First-principles data

monoclinic ordered Sr0.5Ca0.5O2 [C2/m] was studied in MACE-MPA-0 (machine-learned potential) (remark: doubtful: it relaxed to a cell whose proportions differ from the given one's by over 8%), where its min. optical phonon freq. at Γ (imag. as negative) equals 105.2 1/cm.

Within rev-vdW-DF2, rhombohedral BaPbBr [R-3m] is found to have a min. optical phonon freq. at Γ (imag. as negative) of 51.69 1/cm.

Within DFT (PBEsol), tetragonal Ti2CoAl5 [P4/mmm] is found to have a min. optical phonon freq. at Γ (imag. as negative) of 143.0 1/cm.

triclinic FeCoCl3I [P1] was studied in PET-OMat-S (machine-learned potential), where its min. optical phonon freq. at Γ (imag. as negative) equals 34.90 1/cm.

orthorhombic MnFeCo6 [Cmmm] was studied in DFT (PBEsol) (remark: doubtful), where its min. optical phonon freq. at Γ (imag. as negative) equals 146.9 1/cm.

Within MACE-MPA-0 (machine-learned potential), hexagonal LiICl2 [P6_3/mmc] is found to have a min. optical phonon freq. at Γ (imag. as negative) of 30.22 1/cm.

Within DFT (PBEsol), trigonal BaMgAg2P2O8 [P-3] is found to have a min. optical phonon freq. at Γ (imag. as negative) of 54.63 1/cm, a ⟨ε_∞⟩ of 3.575, a directionally averaged long-wavelength refractive index of 1.891 and an optical anisotropy Δn (n_e − n_o) of -0.018.

Within MACE-MPA-0 (machine-learned potential), rhombohedral Rh4As4Te3Se [R3] is found to have a min. optical phonon freq. at Γ (imag. as negative) of 93.43 1/cm.

tetragonal Rh3Cu5 [I-4m2] was studied in PET-OMat-S (machine-learned potential), where its min. optical phonon freq. at Γ (imag. as negative) equals 100.8 1/cm.

orthorhombic ordered Ta0.5Nb0.5N [Imm2] (biaxial ε_∥ = -2%, (001) plane) was studied in DFT (PBEsol), where its min. optical phonon freq. at Γ (imag. as negative) equals 200.8 1/cm.

Within DFT (r2SCAN), tetragonal Ti2Ru4Ni2B [I4/mmm] is found to have a min. optical phonon freq. at Γ (imag. as negative) of 90.50 1/cm.

monoclinic Au3I2ClBr6 [C2/m] was studied in DFT (PBEsol), where its min. optical phonon freq. at Γ (imag. as negative) equals 20.75 1/cm.

rhombohedral Pd2CuSn4 [R-3m] was studied in PET-MAD-S 1.6 (machine-learned potential), where its min. optical phonon freq. at Γ (imag. as negative) equals 56.85 1/cm.

Within SevenNet-l3i5 (machine-learned potential), tetragonal Fe4Ir3Ni [I4/mmm] (remark: not the ground state; doubtful: it relaxed to a cell whose proportions differ from the given one's by over 8%) is found to have a min. optical phonon freq. at Γ (imag. as negative) of 59.29 1/cm.

Within Stillinger-Weber (force field), monoclinic Cd6S2Se3Te [Cm] is found to have a min. optical phonon freq. at Γ (imag. as negative) of 63.43 1/cm.

Within PET-OMat-S (machine-learned potential), tetragonal Ti2VAu [P4_2/mmc] is found to have a min. optical phonon freq. at Γ (imag. as negative) of 97.20 1/cm.